First-principles data

Compound & Case & Functional & Remark & E$_{elec}$(products) − E$_{elec}$(reactants) [eV] & Gibbs free energy change at 200 °C for gaseous reactants and products each at 1 bar [eV] & Gibbs free energy change at 300 °C for gaseous reactants and products each at 1 bar [eV] & Gibbs free energy change at 400 °C for gaseous reactants and products each at 1 bar [eV] \\
\hline
reaction HfCp2Cl2(g) + SiHCl3(g) + 7 H2(g) → HfSi(s) + 5 C2H4(g) + 5 HCl(g) & - & r2SCAN+rVV10//rev-vdW-DF2 & this method missed its lab check, putting depositions too far uphill & 5.86 & 4.90 & 4.57 & 4.27 \\
the reaction Co(tmeda)Cl2(g) + 5/3 AlI3(g) → CoAl(s) + 2/3 AlCl3(g) + 1/2 C2H4(g) + 2 HCN(g) + 5/2 I2(g) + 3 CH4(g) & tmeda: tetramethylethylenediamine & r2SCAN+rVV10//rev-vdW-DF2 & this method missed its lab check, putting depositions too far uphill & 5.29 & 0.59 & -0.26 & -1.11 \\
reaction 1.362 W(s) + HCHO(g) → 0.02128 W17O47(s) + WC(s) + H2(g) & - & rev-vdW-DF2 & not checked against measurements & -2.45 & -2.29 & -2.23 & -2.17 \\
reaction 5 Ti(CH$_{3}$CH(CH$_{3}$)O)4(g) + 12 SiHCl$_{3}$(g) -> Ti$_{5}$Si$_{3}$(s) + 9 SiCl$_{4}$(g) + 20 CH$_{3}$C(CH$_{3}$)O(g) + 16 H$_{2}$(g), per formula unit of Ti$_{5}$Si$_{3}$ & - & RPBE//rev-vdW-DF2 & this method missed its lab check, putting depositions too far uphill & 24.68 & 1.55 & -2.50 & -6.54 \\